Computed values

According to RPBE//rev-vdW-DF2, the reaction Al(CH3CH(CH2)CH3)2Cl* → Al(CH3CH(CH2)CH3)Cl* + CH3CH(CH2)CH3* on Al-terminated NiAl(100) has a reaction barrier measured from the adsorbed reactant of 0.27 eV and an apparent activation energy relative to the gas-phase reactant of -0.45 eV. At the optB88-vdW//rev-vdW-DF2 level, the step cyclo[CH(SiH<sub>3</sub>)CHCHCHCH]* → (C5H5)* + SiH<sub>3</sub>* on Ni/Si-terminated NiSi(010) (axes b < a < c) (remark: the same calculation in rev-vdW-DF2 missed its lab check) shows a reaction barrier measured from the adsorbed reactant of 1.32 eV and an apparent activation energy relative to the gas-phase reactant of -1.14 eV.